Calculated properties

r²SCAN run on GaZnPdNi (space group P4mm) finished: imaginary dielectric function ε2 (interband only) at 3 eV = 8.5, imaginary dielectric function ε2 (interband only) at 5 eV = 9.4
r²SCAN run on SnRu5Nb2B2 (space group P4/mbm) finished: imaginary dielectric function ε2 (interband only) at 0.5 eV = 34, imaginary dielectric function ε2 (interband only) at 0.75 eV = 7.2, imaginary dielectric function ε2 (interband only) at 1 eV = 12, imaginary dielectric function ε2 (interband only) at 1.25 eV = 22, imaginary dielectric function ε2 (interband only) at 1.5 eV = 27, imaginary dielectric function ε2 (interband only) at 2 eV = 29
r²SCAN run on NiB (space group Cmcm) finished: imaginary dielectric function ε2 (interband only) at 0.5 eV = 32, imaginary dielectric function ε2 (interband only) at 0.75 eV = 26, imaginary dielectric function ε2 (interband only) at 1 eV = 22, imaginary dielectric function ε2 (interband only) at 1.25 eV = 17, imaginary dielectric function ε2 (interband only) at 1.5 eV = 14, imaginary dielectric function ε2 (interband only) at 2 eV = 20
r²SCAN run on MgAu2 (space group C2/m) finished: imaginary dielectric function ε2 (interband only) at 3 eV = 4.8, imaginary dielectric function ε2 (interband only) at 5 eV = 3.9
r²SCAN run on Sn4Pt2Ni (space group R-3m) finished: imaginary dielectric function ε2 (interband only) at 3 eV = 15, imaginary dielectric function ε2 (interband only) at 5 eV = 8.2
r²SCAN run on InZnSr (space group P-6m2) finished: imaginary dielectric function ε2 (interband only) at 3 eV = 9.1, imaginary dielectric function ε2 (interband only) at 5 eV = 4.1
r2SCAN+rVV10 run on Y6Si2BiSe3 (space group C2/m) finished: imaginary dielectric function ε2 (interband only) at 3 eV = 9.2, imaginary dielectric function ε2 (interband only) at 5 eV = 7.7
r2SCAN+U run on RuCoLaO6 (space group P312) finished: imaginary dielectric function ε2 (interband only) at 0.5 eV = 3.6, imaginary dielectric function ε2 (interband only) at 0.75 eV = 2.6, imaginary dielectric function ε2 (interband only) at 1 eV = 3.9, imaginary dielectric function ε2 (interband only) at 1.25 eV = 1.1, imaginary dielectric function ε2 (interband only) at 1.5 eV = 1.2, imaginary dielectric function ε2 (interband only) at 2 eV = 8.4